Computed values

[harmonic transition-state theory on RPBE//rev-vdW-DF2] reaction Rh(EtCp)(chd)* + O* → Rh(cyclo[C(CHCH3)CHCHCHCH])(chd)* + OH* on Rh(111), chd: 1,3-cyclohexadiene: log10 of the forward reaction rate per site in s⁻¹ at unit coverages and 200 °C = 2.8, log10 of the forward reaction rate per site in s⁻¹ at unit coverages and 300 °C = 4.6, log10 of the forward reaction rate per site in s⁻¹ at unit coverages and 400 °C = 5.9, base-10 logarithm of the per-site reverse rate constant in s⁻¹ at 300 °C and unit coverages = 0.6
[CCSD(T)//ωB97X-D3(BJ)] gaseous HfBr3, name: hafnium tribromide (remark: not checked against measurements): ionization energy without geometry relaxation = 7.77 eV, adiabatic IE = 7.60 eV, vertical electron affinity (VEA) = 1.43 eV, electron affinity (adiabatic) = 1.50 eV, vertical electron detachment energy of the anion = 1.56 eV
[scalar-relativistic Hartree-Fock] an isolated pair of neutral Te and Bi atoms, lowest electronic state found, head-on collision, by centre-of-mass energy (remark: not checked against measurements; lacks spin-orbit coupling, which matters here): minimum interatomic separation R_min in a collision at 1 eV = 2.292 angstrom, minimum interatomic separation R_min in a collision at 3 eV = 2.150 angstrom, minimum interatomic separation R_min in a collision at 10 eV = 1.909 angstrom, minimum interatomic separation R_min in a collision at 30 eV = 1.641 angstrom, minimum interatomic separation R_min in a collision at 100 eV = 1.327 angstrom
[transition-state theory on PBE0-D3(BJ)] gas-phase reaction Ta(OMe)5 + NH3 → Ta(NH2)(OMe)4 + MeOH (remark: not checked against measurements; the saddle lies below the separated products; the barrier from the reactants' complex may be much higher): lg(k′/s⁻¹) at 200 °C and 100 Pa coreactant partial pressure, pseudo-first-order = 0.4, lg(k′/s⁻¹) at 300 °C and 100 Pa coreactant partial pressure, pseudo-first-order = 0.6, lg(k′/s⁻¹) at 400 °C and 100 Pa coreactant partial pressure, pseudo-first-order = 0.8
[transition-state theory on optB88-vdW//r2SCAN+rVV10] clean W(110) surface, tris(dimethylamino)silane adsorbed on a full inhibitor layer of aniline (bound by aniline → C6H6N* + ½ H2; 2.0 per nm²), less one molecule per cell,, 1.48 nm² cell (remark: not checked against measurements; with estimated vibrations): Arrhenius parameter E_a of molecular desorption at 250 °C = 1.33 eV, decadic logarithm of the molecular desorption rate constant in s⁻¹ at 150 °C = 5.2, decadic logarithm of the molecular desorption rate constant in s⁻¹ at 250 °C = 8.3, decadic logarithm of the molecular desorption rate constant in s⁻¹ at 350 °C = 10.3
[r2SCAN] amorphous phase of In-Ga-Zn-O with 1:3:6 cation stoichiometry, Ga atom (bonded to 4 O; 2.46 Å from the defect) at an O vacancy holding two H (charge +2; as one H on metal and a hydroxyl; the missing O was bonded to 1 Ga and 3 Zn; nearest metals Ga at 1.7 Å, Zn at 2.0 Å, Zn at 2.1 Å, Zn at 2.4 Å and Ga at 3.3 Å) (remark: not checked against measurements; a learned potential made the glass; includes a lasting rearrangement of the glass; without the cell's charged background, about 0.2 eV higher per unit of positive charge; with the core hole its sign may differ): initial-state Ga 1s core-level binding energy shift relative to the Ga average in the defect-free film = 0.41 eV, defect-induced initial-state shift in the Ga 1s binding energy of the same atom = 0.24 eV
[r2SCAN+rVV10] amorphous SiO2 with 4.1 F per nm², ligand transfer F* + Al(CH3)3 → CH3* + AlF(CH3)2, which hands CH3 to a top Si atom (originally bonded to 3 O and 1 F), 1.45 nm² cell (remark: one patch of a glass that a learned potential made): d_C-Si (new bond, product) = 1.83 angstrom
[r2SCAN with spin–orbit coupling] CuZrSiAs (space group No. 129), r2SCAN structure: ρ₀λ product along a (constant mean free path approximation) = 25.0 ×10⁻¹⁶ Ω m², product of bulk resistivity and electron mean free path for current along c, with constant mean free path = 63.5 ×10⁻¹⁶ Ω m², resistivity × mean free path (constant MFP, based on direction-averaged conductivity) = 31.4 ×10⁻¹⁶ Ω m²
[CCSD(T)//ωB97X-D3(BJ)] gas-phase ion-pair dissociation e⁻ + CHF=CH → C2HF⁺ + H⁻ + e⁻, parent molecule: 2-fluorovinyl radical (remark: not checked against measurements): thermochemical onset at 0 K = 12.50 eV
[ωB97M-V//ωB97X-D3(BJ)] ligand redistribution MoO2I2(g) + SiH2Cl2(g) → MoH(O)2I(g) + SiHCl2I(g) (remark: not checked against measurements): heat of reaction ΔH at 298 K = 48.8 kJ mol⁻¹, ΔG_rxn (100 °C, 1 bar) = 42.4 kJ mol⁻¹, ΔG_rxn (200 °C, 1 bar) = 40.4 kJ mol⁻¹, ΔG_rxn (300 °C, 1 bar) = 38.3 kJ mol⁻¹, ΔG_rxn (400 °C, 1 bar) = 36.2 kJ mol⁻¹
[optB88-vdW//rev-vdW-DF2] elementary step CH3CH2CH3* + * → CH3CH2CH2* + H* on NbSi2(10-12) with Si termination (remark: the same calculation in rev-vdW-DF2 missed its lab check): activation energy (E_a) relative to the adsorbed reactant state = 1.35 eV, TS energy vs. gas-phase reactant = 0.96 eV
[CCSD(T) with measured sublimation enthalpies] reaction 2 MoOF4(g) + 2 NH3(g) → Mo(s) + MoO2F2(g) + N2(g) + 6 HF(g): reaction enthalpy ΔH at T = 298 K = 0.82 eV